Computed values

r2SCAN on r2SCAN+rVV10 geometries predicts that a surface Pt atom (bonded to 9 Pt, and to C of the adsorbate; 0.2 Å above the adsorbate-free surface's top heavy atom; one of 2 alike) beside reacted GaMe3 (split into CH3Ga (on Pt) and 2 × CH3 (on Pt)) on bare Pt(111) (coverage 0.94 per nm²) (remark: other products may be lower) has an initial-state Bader charge of Pt (no core hole) of 0.07 e and a Q_Bader of Pt (final state, incl. core-hole charge) of 0.09 e.